DFT results

Task: estimate the HSE06 result for a complex of vanadium at the Si position and a C monovacancy in 4H-SiC (4H polytype, charge +1, spin 1, on the hexagonal site of C and the hexagonal site of Si, about C3v symmetry, nucleus: C with 4 Si at 1.88 to 1.89 Å, 3.83 Å from the atom with the most spin, mean of 3 alike).
Answer: isotropic ¹³C hyperfine coupling a 0.88 MHz, axial ¹³C hyperfine coupling b (A∥ = a + 2b) 0.34 MHz and net spin on the atom (in its Voronoi cell) 0.001 electrons